Calculated properties

With rev-vdW-DF2, we obtain for Al2B4N3Sb3 (P3m1) a density of states within about 0.4 eV of the Fermi level of 0.257 states/eV per atom.
Calculations on CoFe (Cmme) with DFT-PBE yield a lattice constant a of 2.815 Å, a lattice constant b of 4.029 Å, a lattice constant c of 8.036 Å, a density of 8.364 g/cm³ and a mean distance to the nearest neighbour of 2.442 Å. In the lab, CoFe (wairauite, Pm-3m) shows a density of 8.23 g/cm³ (calculated from X-ray cell).
With DFT (LDA), we obtain for bismuth oxyfluoride (Pbcm) an energy relative to the P4/nmm structure of -0.18 meV/atom.
With PBEsol+D3(BJ), we obtain for Na2HCl (R-3m) (+0.5% biaxial strain in the (10-10) plane) a lowest optical phonon at the zone centre (negative if imaginary) of 150.6 cm⁻¹.